Computed values

N3-coordinated Mg that takes the place of an Al dangling-bond atom near the interface of Si₃N₄ deposited on polar-face Al₀.₂₅Ga₀.₇₅N, 0.7 Å deep in Al₀.₂₅Ga₀.₇₅N, measured from interface 1, its cation face (0001) adjoining Si₃N₄ | r²SCAN (remark: one site in one model; not checked against measurements) | passivation reaction energy (negative if exothermic) exchanging atoms with hcp Mg and fcc Al (Fermi level at mid-gap of Al0.25Ga0.75N) 0.57 eV